Calculated properties

At the SevenNet-0 (machine-learned potential) level, CaLa2RhS4O2 (space group P-1, No. 2) shows a Θ_D (elastic) of 270.0 K.

According to DFT (PBEsol), MoCo2Ni (space group Fmmm, No. 69) has a Θ_D (elastic) of 532.7 K.

At the PET-OMat-S (machine-learned potential) level, MgPbGeSnSe4 (space group Imma, No. 74) shows a Θ_D (elastic) of 237.3 K.

According to r2SCAN meta-GGA, ordered Sr2Al0.5Ga2.5 (space group Amm2, No. 38) has a Θ_D (elastic) of 279.8 K.

According to DFT (PBEsol), Sr2IrGa2 (space group C2/m, No. 12) has a Θ_D (elastic) of 189.6 K.

According to r2SCAN meta-GGA, CaMg3F8 (space group Immm, No. 71) has a Θ_D (elastic) of 520.9 K.

According to DFT (PBEsol), CuNb2O6 (space group P-1, No. 2) (remark: not the ground state) has a Θ_D (elastic) of 448.0 K.

At the r2SCAN meta-GGA level, Y2GaTe (space group R-3m) shows a Θ_D (elastic) of 254.2 K.

At the HSE06 hybrid DFT level, ZnCdHgS3 (space group Cc, No. 9) shows a Θ_D (elastic) of 235.0 K.

At the DFT (PBEsol) level, Pd3Se4 (space group C2/m) shows a Θ_D (elastic) of 227.8 K.

At the r2SCAN meta-GGA level, BaSrZrTaO6 (space group F-43m, No. 216) shows a Θ_D (elastic) of 494.6 K.

At the PET-OMat-S+D3(BJ) (machine-learned potential) level, CaCuAuSiSe4 (space group C2, No. 5) shows a Θ_D (elastic) of 171.0 K.